DFT results

At the PBEsol level, La$_{2}$YScO$_{6}$ (#146) shows a longitudinal speed of sound in a polycrystal of 5.839 km/s, a transverse speed of sound in a polycrystal of 2.891 km/s and an elastic Debye temperature of 393.2 K.

At the PBEsol level, MnFe2Co (R-3m) (remark: doubtful) shows a longitudinal speed of sound in a polycrystal of 6.714 km/s, a transverse speed of sound in a polycrystal of 3.921 km/s and an elastic Debye temperature of 595.6 K.

At the HSE06 level, Nb$_{2}$FeMn (#225) (remark: doubtful) shows a longitudinal speed of sound in a polycrystal of 5.099 km/s, a transverse speed of sound in a polycrystal of 2.723 km/s and an elastic Debye temperature of 356.8 K.

According to MACE-MPA-0 (machine-learned potential), TaCo$_{3}$S$_{4}$ (#215) (remark: not the ground state) has a longitudinal speed of sound in a polycrystal of 4.326 km/s, a transverse speed of sound in a polycrystal of 2.353 km/s and an elastic Debye temperature of 299.7 K.

According to PBEsol, HfTaTi$_{2}$N$_{2}$ (#6) has a longitudinal speed of sound in a polycrystal of 6.125 km/s, a transverse speed of sound in a polycrystal of 3.434 km/s and an elastic Debye temperature of 483.6 K.

At the PET-OMat-S (machine-learned potential) level, NiZnTe (#216) shows a longitudinal speed of sound in a polycrystal of 3.949 km/s, a transverse speed of sound in a polycrystal of 1.707 km/s and an elastic Debye temperature of 218.7 K.

At the PET-OMat-S (machine-learned potential) level, Ba$_{2}$HfFeO$_{6}$ (#225) shows a longitudinal speed of sound in a polycrystal of 5.106 km/s, a transverse speed of sound in a polycrystal of 2.742 km/s and an elastic Debye temperature of 377.8 K.

According to PBEsol, MgGeAsP (I212121) has a longitudinal speed of sound in a polycrystal of 5.232 km/s, a transverse speed of sound in a polycrystal of 2.755 km/s and an elastic Debye temperature of 321.5 K.

At the SevenNet-0 (machine-learned potential) level, Al3BSb3As (Amm2) shows a longitudinal speed of sound in a polycrystal of 4.610 km/s, a transverse speed of sound in a polycrystal of 2.240 km/s and an elastic Debye temperature of 256.5 K.

At the PBEsol level, MgZnSi$_{2}$Sb$_{3}$P (#1) shows a longitudinal speed of sound in a polycrystal of 4.635 km/s, a transverse speed of sound in a polycrystal of 2.506 km/s and an elastic Debye temperature of 281.3 K.

According to PET-OMAD-S (machine-learned potential), NbVW$_{2}$ (#225) has a longitudinal speed of sound in a polycrystal of 4.715 km/s, a transverse speed of sound in a polycrystal of 2.105 km/s and an elastic Debye temperature of 284.1 K.

According to MACE-MPA-0 (machine-learned potential), LiLuPdSn (#216) has a longitudinal speed of sound in a polycrystal of 4.093 km/s, a transverse speed of sound in a polycrystal of 2.199 km/s and an elastic Debye temperature of 277.3 K.